Computed values

Calculations on a neutral Lu vacancy in B2 LuAu (Pm-3m) (32-atom cell, Au-rich) with GGA-PBE yield a formation energy E_f of 0.35 eV.

Calculations on a neutral Ge vacancy (site 4 of 7) in SnGe7 (P3m1) (32-atom cell, Sn-rich) with GGA-PBEsol yield a formation energy E_f of 2.16 eV.